Simulation summary

Within mBEEF, InBiS2 (R-3m) is found to have a formation energy per atom of -0.3 eV/atom.

BaSrLuBiO6 (F-43m) was studied in DFT (r2SCAN), where its formation energy per atom equals -2.6 eV/atom.

Within r2SCAN+SOC, Mo2IrAl9 (P312) is found to have a formation energy per atom of -0.3 eV/atom.

Within DFT (r2SCAN), AgCs2AlF6 (Fm-3m) is found to have a formation energy per atom of -3.1 eV/atom.

Within PET-OMat-S (machine-learned potential), NaCu2Ag3Cl6 (C2) is found to have a formation energy per atom of -0.8 eV/atom.

Within PET-OMAD-S (machine-learned potential), B19 MoRh is found to have a formation energy per atom of -0.2 eV/atom.

BaLaFeO4 (I4mm) was studied in optB88-vdW (remark: doubtful: it includes the strain energy of another functional's geometry), where its formation energy per atom equals -2.8 eV/atom.

Within DFT (PBEsol), Al3SiCN3 (Pm) is found to have a formation energy per atom of -1.1 eV/atom.

PbSnSSe (Cm) was studied in DFT (r2SCAN), where its formation energy per atom equals -0.6 eV/atom.

Within SevenNet-l3i5 (machine-learned potential), ordered Mg0.2Zn0.8O (I-4) is found to have a formation energy per atom of -1.7 eV/atom.

Within GAM, Sr2LaTaO6 (R-3) is found to have a formation energy per atom of -2.7 eV/atom.

Within PET-OMat-S (machine-learned potential), Cu6BSn2 (Fm-3m) is found to have a formation energy per atom of 0.2 eV/atom.

ordered AgGaSe1.5Te0.5 (R3m) was studied in r2SCAN+D3(BJ), where its formation energy per atom equals -0.1 eV/atom.

Pt2AgAu (P2/m) was studied in hybrid DFT (HSE06), where its formation energy per atom equals -0.1 eV/atom.

Within revTPSS, MgPdCuGa (F-43m) is found to have a formation energy per atom of -0.4 eV/atom.

SrSn4Se3S2 (Immm) was studied in PET-OMAD-S (machine-learned potential), where its formation energy per atom equals -0.8 eV/atom.